- gallium nitride (GaN), light: 405, lifetime: 1, gap: G0W0, bands: semilocal: a photovoltaic cell's simulation (drift-diffusion, with G0W0's gap and AMSET on r2SCAN's bands) monochromatic cell efficiency η at 405 nm 0.00 %
- AsS5Br [P1]: a photovoltaic cell's simulation (drift-diffusion, with HSE06's gap and AMSET on r2SCAN's bands) monochromatic cell efficiency η at 405 nm 0.00 %
- w-boron nitride: a photovoltaic cell's simulation (drift-diffusion, with HSE06's gap and AMSET on r2SCAN's bands) monochromatic cell efficiency η at 405 nm 0.00 %
- MoMg₃N₄ [Pmn2₁, #31]: a photovoltaic cell's simulation (drift-diffusion, with HSE06's gap and AMSET on r2SCAN's bands) monochromatic cell efficiency η at 405 nm 0.00 %
- Ag2S3 [Fdd2]: a photovoltaic cell's simulation (drift-diffusion, with HSE06's gap and AMSET on r2SCAN's bands) (remark: relaxed again to a c axis 9% shorter than its try's) monochromatic cell efficiency η at 405 nm 51.3 %, FF under 405 nm laser irradiation 89 %, short-circuit current density Jsc normalized to laser irradiance at 405 nm 323 mA/W, open-circuit voltage (VOC) at a laser wavelength of 405 nm 1.79 V